Simulation summary

PBEsol+DMFT gives CrGa2Sb2 (Ibam) a calculated band gap of 0.0 eV.
r2SCAN meta-GGA predicts that the HfTi2GeO8 (010) surface (Immm) (thickness t = 9.7 Å) has a calculated band gap of 1.9 eV.